Calculations on wurtzite GaN with Y on 33.3% of the cation sites ((0001) film at 0% biaxial strain, one quasi-random Ga32Y16N48 cell) with PBEsol (remark: not checked against measurements) yield a static permittivity perpendicular to c (at fixed strain) of 12.17 and a static permittivity along c (at fixed strain) of 15.86.
With r2SCAN, we obtain for B-substituted wurtzite Al0.67Sc0.33N (16.7% cation-site substitution) ((0001) growth plane, 0% biaxial strain, disorder represented by a single quasi-random Al24Sc16B8N48 supercell) (remark: not checked against measurements) a static permittivity perpendicular to c (at fixed strain) of 11.31 and a static permittivity along c (at fixed strain) of 16.55.
Calculations on Mg and Sn co-doped wurtzite GaN (25% and 25% of cation sites, respectively) (fully relaxed, single Ga24Mg12Sn12N48 SQS) with r²SCAN+rVV10 (remark: not checked against measurements) yield a static permittivity perpendicular to c (at fixed strain) of 10.38 and a static permittivity along c (at fixed strain) of 11.70.
Calculations on Zn0.67Mg0.33O (wurtzite), Hf content 2.08% of cation sites, compensating cation vacancies 2.08% of cation sites (fully relaxed, single Zn30Mg16HfO48 SQS) with LDA (remark: not checked against measurements) yield a static permittivity perpendicular to c (at fixed strain) of 7.64 and a static permittivity along c (at fixed strain) of 9.98.
Calculations on wurtzite AlN with Mg on 25% of the cation sites and Zr on 25% of the cation sites, with the dopants filling whole columns along c (stress-free, Al24Mg12Zr12N48 cell) with r²SCAN+rVV10 yield a static permittivity perpendicular to c (at fixed strain) of 9.73 and a static permittivity along c (at fixed strain) of 16.89.
Calculations on wurtzite-type AlN containing O at 12.5% of anion sites and charge-balancing cation vacancies at 4.17% of cation sites (fully relaxed Al46N42O6 supercell) with r²SCAN+rVV10 yield a static permittivity perpendicular to c (at fixed strain) of 7.36 and a static permittivity along c (at fixed strain) of 9.51.
With PBEsol, we obtain for wurtzite Zn0.67Mg0.33O with Sn on 4.17% of the cation sites and compensating vacancies on 4.17% of the cation sites (stress-free, one quasi-random Zn28Mg16Sn2O48 cell) (remark: not checked against measurements) a static permittivity perpendicular to c (at fixed strain) of 8.00 and a static permittivity along c (at fixed strain) of 11.55.
With LDA, we obtain for wurtzite AlN with La on 16.7% of the cation sites, with the dopants confined to every second basal plane (stress-free, Al40La8N48 cell) a static permittivity perpendicular to c (at fixed strain) of 12.12 and a static permittivity along c (at fixed strain) of 12.21.